First-principles data

When thermal ALD of Rh on Rh(111) from Rh(C2H4)2Cp, then O2 (doses: 10 Pa for 2 s then 100 Pa for 10 s, with 5 s purges) is calculated with a mean-field microkinetic model on optB88-vdW//rev-vdW-DF2 (worse than guessing on published processes) (remark: this model missed its lab check; the model has no sink for the precursor's carbon, so any that stays limits growth; self-limited growth), the net per-cycle Rh growth at 200 °C is 2.5 atoms/nm², the net per-cycle Rh growth at 300 °C is 3.1 atoms/nm² and the net per-cycle Rh growth at 400 °C is 3.7 atoms/nm².